formula  case  method  remark  result
strained Si$_{0.5}$Ge$_{0.5}$(001)-(2×1):H, lattice-matched in plane to Si (−2.0%), with the reaction site excluded from the H coverage  reaction SiH2Cl2(g) → SiH2Cl* + Cl* (dissociative adsorption; SiH2Cl goes to the Ge atom and Cl to the Si atom) at the two atoms of one dimer (bare Si and bare Ge), lateral cell area of 2.36 nm²  HSE06-D3(BJ)//r2SCAN+rVV10 with a ωB97M-V cluster correction  r2SCAN+rVV10 missed its lab check on barriers; a barrierless path may exist; one random arrangement of the alloy  activation barrier (from the adsorbed state) 0.25 eV; transition-state energy (relative to the separated reactants) -0.28 eV; reverse barrier 1.93 eV; overall barrier (largest rise from any state to a later one) 0.25 eV
Cl/Si(001)-(2×1), Cl-covered everywhere but the reaction site  reaction SiH4(g) → SiH3* + H* (dissociative adsorption) at the two atoms of one dimer (bare Si and bare Si), lateral cell area of 2.36 nm²  HSE06-D3(BJ)//r2SCAN+rVV10  r2SCAN+rVV10 missed its lab check on barriers  activation barrier (from the adsorbed state) 0.25 eV; transition-state energy (relative to the separated reactants) -0.43 eV; reverse barrier 2.07 eV
amorphous HfO$_{2}$ with 6.7 OH/nm²  reaction OH* + MeSH → SMe* + H2O (MeSH = methanethiol), slab cell with a surface area of 1.19 nm²  ωB97M-V//r2SCAN+rVV10  r2SCAN+rVV10 missed its lab check on barriers; an unconfirmed saddle; one patch of a glass that a learned potential made; the saddle may be that of another motion  activation barrier (from the adsorbed state) 0.56 eV; transition-state energy (relative to the separated reactants) -0.32 eV
β-Si$_{3}$N$_{4}$(0001) with 6.0 OH/nm² and 6.0 NH/nm²  reaction O-H* + Ru(dmbd)(CO)3 → O-Ru(CO)3(dmbd·H)* (Ru(dmbd)(CO)3 = tricarbonyl(2,3-dimethylbutadiene)ruthenium), slab cell with a surface area of 1.50 nm²  optB88-vdW//r2SCAN+rVV10  r2SCAN+rVV10 missed its lab check on barriers; the saddle may be that of another motion; the slab has a lower form  activation barrier (from the adsorbed state) 1.18 eV; transition-state energy (relative to the separated reactants) 0.38 eV
amorphous SiO$_{2}$ with 4.1 OH/nm²  reaction O-H* + Ru(EtCp)(dmpd) → O-Ru(EtCp)* + Hdmpd (Ru(EtCp)(dmpd) = (2,4-dimethylpentadienyl)(ethylcyclopentadienyl)ruthenium) at a full inhibitor layer of acetic acid (bound by AcOH + OH* → C2H3O2* + H2O; 3.4 per nm²), slab cell with a surface area of 1.45 nm²  HSE06-D3(BJ)//r2SCAN+rVV10  not checked against measurements; crowded by its periodic images; from a constrained structure, not a true saddle; one patch of a glass that a learned potential made; the slab has a lower form  activation barrier (from the adsorbed state) 1.97 eV
adsorbate-free W(110)  reaction WF6 → WF5* + F* (dissociative adsorption), lateral cell area of 1.13 nm²  r2SCAN+rVV10  this method missed its lab check on barriers; a barrierless path may exist  activation barrier (from the adsorbed state) 0.09 eV; transition-state energy (relative to the separated reactants) -2.10 eV; reverse barrier 1.60 eV
strained Si$_{0.75}$Ge$_{0.25}$(001)-(2×1):H, lattice-matched in plane to Si (−1.0%), with the reaction site excluded from the H coverage  reaction SiH2Cl2(g) → SiH2Cl* + Cl* (dissociative adsorption; SiH2Cl goes to the Ge atom and Cl to the Si atom) at the two atoms of one dimer (bare Si and bare Ge), lateral cell area of 2.36 nm²  rev-vdW-DF2//r2SCAN+rVV10  r2SCAN+rVV10 missed its lab check on barriers; a barrierless path may exist; one random arrangement of the alloy  activation barrier (from the adsorbed state) 0.20 eV; transition-state energy (relative to the separated reactants) -0.18 eV; reverse barrier 1.69 eV; overall barrier (largest rise from any state to a later one) 0.20 eV
amorphous Si$_{2}$N$_{2}$O surface model with NH$_{2}$, OH and NH groups at respective areal densities of 1.7, 3.4 and 3.4 nm⁻²  reaction O-H* + PCl3 → O-PCl2* + HCl, slab cell with a surface area of 1.18 nm²  r2SCAN+rVV10  this method missed its lab check on barriers; its edge-sharing tetrahedra may be unusually reactive; one patch of a glass that a learned potential made; the slab has a lower form  activation barrier (from the adsorbed state) 0.98 eV; transition-state energy (relative to the separated reactants) 0.45 eV